First-principles data

- a-Si₃N₄ slab terminated by NH₂ (4.3 nm⁻²) and NH (4.3 nm⁻²), tricarbonyl(trimethylenemethane)ruthenium adsorbed on a full inhibitor layer of acetylacetone (enol) (bound by Hacac + NH2* → C5H7O2* + NH3; 3.4 per nm²), cell footprint 1.16 nm²: ωB97M-V//r²SCAN+rVV10 (remark: not checked against measurements; one patch of a glass that a learned potential made; the slab has a lower form) molecular adsorption energy (negative if bound) -0.53 eV
- methylated amorphous SiO2 (a model of SiOCH), with 2.8 Si-CH3 and 1.4 OH per nm², bis(tert-butylimido)bis(dimethylamido)molybdenum adsorbed, 1.45 nm² cell: optB88-vdW//r²SCAN+rVV10 (remark: not checked against measurements; one patch of a glass that a learned potential made; the slab may have a lower form) molecular adsorption energy (negative if bound) -1.33 eV
- Ru(0001), with a quarter layer of O in hcp hollows (2×2), HfCl4 adsorbed, 1.01 nm² cell: rev-vdW-DF2//r²SCAN+rVV10 (remark: not checked against measurements) molecular adsorption energy (negative if bound) -2.29 eV
- clean W(110) surface, TaCl5 adsorbed on a full inhibitor layer of aniline (bound by aniline → C6H6N* + ½ H2; 2.0 per nm²), less one molecule per cell,, cell footprint 1.48 nm²: r²SCAN+rVV10 (remark: not checked against measurements) molecular adsorption energy (negative if bound) -4.91 eV
- bare (100) face of TiN, tricarbonyl(1,3-cyclohexadiene)ruthenium adsorbed on a full inhibitor layer of acetic acid (bound by AcOH → C2H3O2* + ½ H2; 5.6 per nm²), cell footprint 1.78 nm²: optB88-vdW//r²SCAN+rVV10 (remark: not checked against measurements; its electronic state is in doubt) molecular adsorption energy (negative if bound) -0.54 eV